Calculated properties

r²SCAN+rVV10 gives CO2 on hydroxyl-covered monoclinic HfO2 (-111) with μ1-OH, bridging OH and H2O densities of 2.3, 2.3 and 2.3 nm⁻², respectively (coverage 0.76 per nm², intact) a deformation energy of the surface of 1.66 eV, a deformation energy of the adsorbate of 2.66 eV, an interaction energy of the deformed adsorbate and surface of -5.19 eV, a nonlocal dispersion term of the adsorption energy of -0.24 eV, a zero-point energy change on adsorption of 0.07 eV and a highest harmonic wavenumber of the adsorbate of 1714 cm-1.